{"compound": "(0001) α-quartz GeO2 surface", "system": "7.6 Å thick film", "method": "HSE06@PBE", "computed minimum vertical band gap [eV]": 4.595, "experiment": "bulk GeO2 (hexagonal, quartz type, P3121): band gap = 6.6 eV"}